Simulation summary

* IrCoNiSi6 (Imm2), neutral Si vacancy (next to 1 Co, 1 Ir, 2 Ni and 6 Si), 36-atom cell: DFT (r2SCAN) electronic density of states near the Fermi level (within about 0.4 eV) 0.289 states/eV per atom
* WMoTe4 (Pm, #6): PBE+D3(BJ) electronic density of states near the Fermi level (within about 0.4 eV) 0.331 states/eV per atom
* HfSn2Te2S3Se, ultrathin sheet: DFT (r2SCAN) electronic density of states near the Fermi level (within about 0.4 eV) 0.206 states/eV per atom
* SrPtGe3 (I4mm, #107), Ca substitutional on Sr, 11.1% Ca: DFT (PBEsol) electronic density of states near the Fermi level (within about 0.4 eV) 0.321 states/eV per atom